Task: estimate the detailed balance with unit sticking on optB88-vdW//rev-vdW-DF2 result for PH3 on CsCl-structured RuSi(110), mixed Ru/Si termination (remark: the same calculation in rev-vdW-DF2 missed its lab check on binding energies; some starts fell apart, so it may be short-lived).
Answer: log10 k_des(200 °C) in s⁻¹ 1.7, log10 k_des(300 °C) in s⁻¹ 4.0 and log10 k_des(400 °C) in s⁻¹ 5.7

Task: estimate the detailed balance with unit sticking on RPBE//rev-vdW-DF2 result for PH3 on the mixed aluminum/nickel-terminated NiAl (110) surface (remark: the same calculation in rev-vdW-DF2 missed its lab check on binding energies).
Answer: log10 k_des(200 °C) in s⁻¹ 11.6, log10 k_des(300 °C) in s⁻¹ 12.2 and log10 k_des(400 °C) in s⁻¹ 12.6

Task: estimate the detailed balance with unit sticking on r2SCAN+rVV10//rev-vdW-DF2 result for MoO2I2 adsorbed on Si-terminated hexagonal MoSi2(10-11) (remark: the same calculation in rev-vdW-DF2 missed its lab check on binding energies).
Answer: log10 k_des(200 °C) in s⁻¹ -23.8, log10 k_des(300 °C) in s⁻¹ -16.5 and log10 k_des(400 °C) in s⁻¹ -11.3

Task: estimate the detailed balance with unit sticking on rev-vdW-DF2 result for cyclo[CH2CH2CH2CH2CH2]/RuAl(100) adsorption system (Al-terminated surface) (remark: this method missed its lab check on binding energies).
Answer: log10 k_des(200 °C) in s⁻¹ 11.6, log10 k_des(300 °C) in s⁻¹ 12.2 and log10 k_des(400 °C) in s⁻¹ 12.6

Q: What does detailed balance with unit sticking on optB88-vdW//rev-vdW-DF2 give for HBr/Mo(321) (remark: the same calculation in rev-vdW-DF2 missed its lab check on binding energies)?
A: The log10 k_des(200 °C) in s⁻¹ is 8.8, the log10 k_des(300 °C) in s⁻¹ is 9.8 and the log10 k_des(400 °C) in s⁻¹ is 10.5.

Task: estimate the detailed balance with unit sticking on r2SCAN+rVV10//rev-vdW-DF2 result for CH4 on the mixed aluminum/scandium-terminated Al3Sc (111) surface (remark: the same calculation in rev-vdW-DF2 missed its lab check on binding energies).
Answer: log10 k_des(200 °C) in s⁻¹ 11.3, log10 k_des(300 °C) in s⁻¹ 11.5 and log10 k_des(400 °C) in s⁻¹ 11.6

Q: What does detailed balance with unit sticking on r2SCAN+rVV10//rev-vdW-DF2 give for BH2F/Ru(0001) (remark: the same calculation in rev-vdW-DF2 missed its lab check on binding energies; a bond is so stretched that an adsorbate may be little more than its pieces)?
A: The log10 k_des(200 °C) in s⁻¹ is -11.5, the log10 k_des(300 °C) in s⁻¹ is -6.7 and the log10 k_des(400 °C) in s⁻¹ is -3.4.

Task: estimate the detailed balance with unit sticking on rev-vdW-DF2 result for HCHO/Rh(111) (remark: this method missed its lab check on binding energies).
Answer: log10 k_des(200 °C) in s⁻¹ 6.0, log10 k_des(300 °C) in s⁻¹ 7.9 and log10 k_des(400 °C) in s⁻¹ 9.3

Task: estimate the detailed balance with unit sticking on RPBE//rev-vdW-DF2 result for Al(CH3)ClI adsorbed on Al-terminated γ-TiAl(110) (remark: the same calculation in rev-vdW-DF2 missed its lab check on binding energies; some starts fell apart, so it may be short-lived).
Answer: log10 k_des(200 °C) in s⁻¹ 7.9, log10 k_des(300 °C) in s⁻¹ 9.5 and log10 k_des(400 °C) in s⁻¹ 10.7

Task: estimate the detailed balance with unit sticking on optB88-vdW//rev-vdW-DF2 result for Co(iPr-amd)2 adsorbed on Co(0001) (iPr-amd: N,N'-diisopropylacetamidinate) (remark: the same calculation in rev-vdW-DF2 missed its lab check on binding energies).
Answer: log10 k_des(200 °C) in s⁻¹ -12.9, log10 k_des(300 °C) in s⁻¹ -6.9 and log10 k_des(400 °C) in s⁻¹ -2.7

Q: What does detailed balance with unit sticking on optB88-vdW//rev-vdW-DF2 give for Al(N(CH3)2)2(C5H5) adsorbed on the mixed Al–Rh termination of RhAl(110) (remark: the same calculation in rev-vdW-DF2 missed its lab check on binding energies; some starts fell apart, so it may be short-lived)?
A: The log10 k_des(200 °C) in s⁻¹ is -6.2, the log10 k_des(300 °C) in s⁻¹ is -1.3 and the log10 k_des(400 °C) in s⁻¹ is 2.1.

Task: estimate the detailed balance with unit sticking on rev-vdW-DF2 result for BH2OC(CH3)(CHC(CH3)(O))* on Ir(111) (remark: this method missed its lab check on binding energies; some starts fell apart, so it may be short-lived).
Answer: log10 k_des(200 °C) in s⁻¹ -3.8, log10 k_des(300 °C) in s⁻¹ 0.2 and log10 k_des(400 °C) in s⁻¹ 2.9

Q: What does detailed balance with unit sticking on rev-vdW-DF2 give for Co(CH2CHCH2)(CO)3 on the mixed aluminum/cobalt-terminated CoAl (110) surface (remark: this method missed its lab check on binding energies)?
A: The log10 k_des(200 °C) in s⁻¹ is 11.2, the log10 k_des(300 °C) in s⁻¹ is 12.4 and the log10 k_des(400 °C) in s⁻¹ is 13.2.

Task: estimate the detailed balance with unit sticking on RPBE//rev-vdW-DF2 result for MoCl4 adsorbed on Mo/N-terminated β-Mo2N(001) (remark: the same calculation in rev-vdW-DF2 missed its lab check on binding energies).
Answer: log10 k_des(200 °C) in s⁻¹ -20.9, log10 k_des(300 °C) in s⁻¹ -14.0 and log10 k_des(400 °C) in s⁻¹ -9.2

Task: estimate the detailed balance with unit sticking on r2SCAN+rVV10//rev-vdW-DF2 result for adsorbed WOCl4 on Si-terminated tetragonal WSi2(112) (remark: the same calculation in rev-vdW-DF2 missed its lab check on binding energies; some starts fell apart, so it may be short-lived).
Answer: log10 k_des(200 °C) in s⁻¹ -9.0, log10 k_des(300 °C) in s⁻¹ -4.4 and log10 k_des(400 °C) in s⁻¹ -1.3

Task: estimate the detailed balance with unit sticking on RPBE//rev-vdW-DF2 result for atomic I adsorbed on Ni/Si-terminated NiSi(010) (axes b < a < c) (remark: the same calculation in rev-vdW-DF2 missed its lab check on binding energies).
Answer: log10 k_des(200 °C) in s⁻¹ -8.2, log10 k_des(300 °C) in s⁻¹ -4.3 and log10 k_des(400 °C) in s⁻¹ -1.7